DFT results

When interstitial tantalum (Ta_i) in alpha-alumina (space group R-3c, No. 167) (charge 0, spin 1/2, about C1 symmetry, nucleus: Al with 5 O at 1.78 to 2.06 Å, 2.31 Å from the atom with the most spin) is calculated with PBEsol on HSE06 geometries, the ²⁷Al C_Q is -12.0 MHz and the net spin within the atom's Voronoi cell is 0.014 electrons.
When the aqueous equilibrium [Pt(C5H7O2)(H2O)2]⁺ ⇌ [Pt(C5H7O2)(OH)(H2O)] + H⁺ (ligand, in any protonation state: acetylacetonate) is calculated with ωB97M-V/C-PCM//B3LYP-D4 with no outer waters and a literature proton hydration energy (remark: the same calculation in ωB97M-V/SMD missed its lab check; a structure keeps a stray imaginary mode), the pKa (25 °C) is 1.4.
We ran PBEsol ΔSCF on r2SCAN geometries on an O atom (bonded to 1 H at 0.98 Å, 1 Ti at 2.18 Å and 2 Zr at 2.32 to 2.50 Å; bonded to the added H; 2.0 Å into the amorphous ZrO2 from the electrode's outer plane) at interstitial H (2.0 Å into the amorphous ZrO2 from the electrode's outer plane) in a stack of sandwich of non-crystalline ZrO2 between TiN(001) slabs (oxygen content raised by 5.2 atoms per nm²) (remark: atoms' shifts narrowly missed their lab check; one small model of the interface; the shift's zero is unsure by a few tenths of an eV) and found that its O 1s XPS chemical shift from the mean binding energy 3–5.5 Å from the metal electrode in defect-free amorphous ZrO2 is 1.56 eV, its O 1s core-level shift in the initial-state approximation, referenced to the average over sites 3–5.5 Å from the metal in defect-free a-ZrO2 is 1.08 eV and its core-hole screening contribution to the O 1s binding energy shift, referenced to the average over sites 3–5.5 Å from the metal in defect-free a-ZrO2 is 0.48 eV.
We ran DFT-PBEsol on the band of the Si-O stretch of OH bonded to Al and Si (one mode per cell) at the reacting site before the step Al-O-H* + HfCl4 → Al-O-HfCl3* + HCl (earlier: AlMe3 monomer binds at O-H and loses Me as CH4, then H2O replaces the grafted group's Me with OH, releasing CH4 (twice)) on (101) surface of α-cristobalite SiO2 with 4.9 Q³ silanols/nm² (lateral cell size 1.6 nm²) and found that its average length of the stretching bonds is 1.698 Å.
We ran LAK with a full core hole on r2SCAN geometries on an O atom (neighbours Ga at 1.97 Å (which has 4 O), Ga at 1.98 Å (4 O), Zn at 1.99 Å (4 O), In at 2.31 Å (5 O); 1.99 Å from the defect) at an O vacancy (charge +2; the missing O was bonded to 1 Ga and 3 Zn; nearest metals Zn at 1.7 Å, Zn at 2.4 Å, Ga at 2.4 Å, Zn at 3.0 Å and Ga at 3.3 Å) in amorphous In-Ga-Zn oxide (In:Ga:Zn = 1:1:2) (1 eV broadening, energy scale calibrated to ZnO's measured peak) (remark: not checked against measurements; a learned potential made the glass; includes a lasting rearrangement of the glass) and found that its O K-edge absorption cross section at the 1st of 4 peaks is 0.97 Mb, its X-ray absorption cross-section σ at the 2nd of 4 O K-edge peaks is 0.59 Mb, its O K-edge absorption cross section at the 3rd of 4 peaks is 0.57 Mb and its photoabsorption cross-section σ at O K-edge peak 4 of 4 is 0.54 Mb.
When the reaction Si(CH3)(N(CH3)2)* → SiN(CH3)2* + CH3* on W(110) is calculated with harmonic transition-state theory on optB88-vdW//rev-vdW-DF2 (remark: the same calculation in rev-vdW-DF2 missed its lab check on barriers), the lg(k_fwd/s⁻¹) at 200 °C is 1.6, the lg(k_fwd/s⁻¹) at 300 °C is 3.5, the lg(k_fwd/s⁻¹) at 400 °C is 4.8 and the common logarithm of the rate constant of the back reaction in s⁻¹ per site, at 300 °C and unit coverages is 1.3.
When Al on Ge's site next to Al on Ge's site in diamond-cubic Ge (space group Fd-3m) (net spin 1 μB at charge -1 and 0 μB at charge -2) is calculated with DD-r2SCAN (remark: the pair isn't bound at some charges; the carrier changes its orbital on the way; from an extrapolated curve; such barriers missed their lab check, and real ones can be far lower), the Marcus-theory energy barrier to electron capture, initial charge -1 is 0.14 eV and the Marcus barrier height for hole trapping at the defect with charge -2 is 0.06 eV.
We ran DFT-HSE06 on Si on Hf's site next to Zr on Hf's site in monoclinic HfO2 (space group P21/c) (charge -1, spin 1/2, about C1 symmetry, nucleus: O with 1 Si at 1.67 Å and 2 Hf at 2.11 to 2.19 Å, 1.67 Å from the atom with the most spin) and found that its N_p↑ − N_p↓ in the atom's PAW sphere is 0.036 electrons.
When the In_P point defect near the Al2O3/In-terminated InP(001) heterointerface (4.7 Å into the InP from interface 2, the lower cation-terminated (001) face of InP against Al2O3, at a site bonded to 4 In) is calculated with DFT-r2SCAN (remark: one site in one model; shallow levels aren't counted; includes a wider rearrangement of the stack), the most stable defect charge state with the Fermi energy at the valence-band maximum of InP is 4 e and the stable charge state for the Fermi level at the InP conduction band minimum is -1 e.
When interstitial molybdenum (Mo_i) in hafnium carbide (space group Fm-3m, No. 225) is calculated with DFT-r2SCAN (remark: not checked against measurements), the solution energy of Mo relative to bulk Mo is 9.76 eV.
When a Zn atom (with a share of the trapped electrons; neighbours O at 1.98, 2.05 and 2.12 Å; nearest metal Zn at 2.37 Å; 2.39 Å from the defect) at interstitial H (charge -1; as a hydroxyl; nearest metals Zn at 2.4 Å, Zn at 2.5 Å, Zn at 2.7 Å, Zn at 2.8 Å and Zn at 2.8 Å) in indium zinc oxide (amorphous, 1 In per 5 Zn) is calculated with DFT-r2SCAN (remark: such values missed their lab check; a learned potential made the glass; it may ionize in a larger cell; metals trap two of the electrons, and in HSE06 such forms are almost never as stable as charge +1), the QCC C_Q for Zn-67 is 23.7 MHz and the EFG tensor asymmetry is 0.37.
We ran PBEsol on HSE06 geometries on a vacancy–sulfur defect pair (V_Ga–S_P) in gallium phosphide (charge 0, spin 1, about C3v symmetry, nucleus: P with 4 Ga at 2.36 to 2.38 Å, 3.93 Å from the atom with the most spin, mean of 6 alike) and found that its net spin within the atom's Voronoi cell is 0.043 electrons.